First-principles data

Calculations on trigonal NaLiNb2O4 (P-3m1, No. 164) with r²SCAN yield a shear modulus of 110.3 GPa and a Young's modulus (Y) of 270 GPa.
With r²SCAN, we obtain for half-Heusler LiBeN a shear modulus of 105.1 GPa and a Young's modulus (Y) of 260 GPa.
With r²SCAN, we obtain for hexagonal NbMoN2 (P-6m2, No. 187) a shear modulus of 197 GPa and a Young's modulus (Y) of 497 GPa.
With r²SCAN, we obtain for monoclinic Cu7MnFe10O24 (C2/m, No. 12) a shear modulus of 63 GPa and a Young's modulus (Y) of 169 GPa.
With r²SCAN, we obtain for hexagonal NaBaInTeO6 (P-6c2, No. 188) a shear modulus of 34 GPa and a Young's modulus (Y) of 93 GPa.
Calculations on hexagonal NbMn2AlC2 (P63/mmc, No. 194) with r²SCAN yield a shear modulus of 118 GPa and a Young's modulus (Y) of 292 GPa.
Calculations on orthorhombic Ra2Sn (Pnma, No. 62) with r²SCAN yield a shear modulus of 11 GPa and a Young's modulus (Y) of 27 GPa.
Calculations on monoclinic Na2HfS3 (C2/m, No. 12) with r²SCAN yield a shear modulus of 33 GPa and a Young's modulus (Y) of 81 GPa.
Calculations on tetragonal Ni8Pd (I4/mmm, No. 139) with r²SCAN yield a shear modulus of 99 GPa and a Young's modulus (Y) of 257 GPa.
With GGA-PBEsol, we obtain for cubic TiCr2Ga (Fm-3m, No. 225) a shear modulus of 49 GPa and a Young's modulus (Y) of 132 GPa.
With r2SCAN+rVV10, we obtain for orthorhombic In2UO6 (Pbcn, No. 60) a shear modulus of 51.5 GPa and a Young's modulus (Y) of 139 GPa.
Calculations on orthorhombic Mn2Ni (Pnma, No. 62) with r²SCAN yield a shear modulus of 58 GPa and a Young's modulus (Y) of 149 GPa.